{"compound": "Cu2In4BiSbTe4", "space_group": "C222", "method": "r2SCAN+SOC", "formation energy [eV per atom]": -0.27}
{"compound": "CsBaP", "space_group": "P4/nmm", "method": "SCAN+rVV10", "formation energy [eV per atom]": -0.85}
{"compound": "TaAl5", "space_group": "Cm", "method": "PBEsol", "formation energy [eV per atom]": -0.12}
{"compound": "Li2TeF6", "space_group": "P-31m", "method": "r2SCAN", "formation energy [eV per atom]": -2.61}
{"compound": "Zr2RuZn", "space_group": "P4/mmm", "method": "PET-MAD-S 1.6 (machine-learned potential)", "formation energy [eV per atom]": -0.45}
{"compound": "Pb7SnSe8", "space_group": "P4/mmm", "method": "r2SCAN", "formation energy [eV per atom]": -0.64}
{"compound": "barium metatantalate", "space_group": "P4/mmm", "method": "MACE-MPA-0 (machine-learned potential)", "formation energy [eV per atom]": -3.12}
{"compound": "Ti2TaSb", "space_group": "P4/mmm", "method": "HSE06", "remark": "doubtful: it includes the strain energy of another functional's geometry", "formation energy [eV per atom]": -0.38}